Calculated properties

compound, system, theory, remark, "formation energy of the substitutional atom, bulk Hf and Ti references [eV]"
Hf on Ti's site in amorphous Ti35Al15N50, mean over sites, r²SCAN, not checked against measurements; a learned potential made the glass, 0.00